1. 3R-stacked bilayer MoS2 (AbA BcB), 8 GPa pressure applied perpendicular to the layers, first letter is the lowest site, anion sites in capitals: rev-vdW-DF2 (remark: not checked against measurements) electrostatic potential jump from the vacuum below to the vacuum above -144.3 mV, rigid-layer shear mode frequency 42.7 1/cm, interlayer breathing frequency ωLB in the rigid-layer model 73.1 1/cm, energy difference between the two topmost valence bands at K 167 meV, electrostatic potential offset Δφ of the upper layer relative to the lower (averaged over atomic positions) -139.8 mV
2. parallel-stacked ZrS2 (top)/GaSe (bottom) bilayer in the AbbA CaB configuration, stacking written from the bottom layer up, anion sites capitalized, lattice mismatch fully accommodated by strain: optB86b-vdW (remark: not checked against measurements) electrostatic potential jump from the vacuum below to the vacuum above -3.3 mV, rigid-layer shear mode frequency 12.6 1/cm, interlayer breathing frequency ωLB in the rigid-layer model 31.5 1/cm
3. an antiparallel bilayer of boron phosphide on WS2 midway between AbA Ba and AbA Cb stacking, sites lettered from the bottom, anions in capitals, strained to a common lattice: rev-vdW-DF2 (remark: not checked against measurements) electrostatic potential jump from the vacuum below to the vacuum above 158.1 mV
4. antiparallel bilayer of CdI2-type ZnCl2 on H-MoTe2 in AbA CbA stacking, stacking written from the bottom layer up, anion sites capitalized, lattice mismatch fully accommodated by strain: rev-vdW-DF2 (remark: not checked against measurements) electrostatic potential jump from the vacuum below to the vacuum above 132.4 mV, rigid-layer shear mode frequency 13.2 1/cm, interlayer breathing frequency ωLB in the rigid-layer model 29.0 1/cm
5. bilayer of WSSe (S-W-Se from the bottom) in AbA BcB stacking, stacking notation starts at the bottom, capitals mark anions: r2SCAN+rVV10 (remark: not checked against measurements) electrostatic potential jump from the vacuum below to the vacuum above 1312.9 mV, net number of electrons transferred per unit area from the lower layer to the upper layer 3.73 ×10¹² cm⁻²
6. bilayer of WSSe (Se-W-S from the bottom) on MoSSe (S-Mo-Se from the bottom) in AbA CbC stacking, stacking written from the bottom layer up, anion sites capitalized, lattice mismatch fully accommodated by strain: HSE06-D3(BJ) on r2SCAN+rVV10 geometries (remark: not checked against measurements) electrostatic potential jump from the vacuum below to the vacuum above 58.1 mV
7. antiparallel bilayer of HfSe2 on ZrSe2 in AbC CbA stacking, stacking written from the bottom layer up, anion sites capitalized, lattice mismatch fully accommodated by strain: rev-vdW-DF2 (remark: not checked against measurements) electrostatic potential jump from the vacuum below to the vacuum above 52.2 mV
8. 3R-like MoSi2N4 homobilayer with the stacking sequence AbBcBbA BcCaCcB, stacking notation starts at the bottom, capitals mark anions: r2SCAN+rVV10 (remark: not checked against measurements) electrostatic potential jump from the vacuum below to the vacuum above 129.3 mV, electrostatic potential offset Δφ of the upper layer relative to the lower (averaged over atomic positions) 126.3 mV, net number of electrons transferred per unit area from the lower layer to the upper layer -2.61 ×10¹² cm⁻²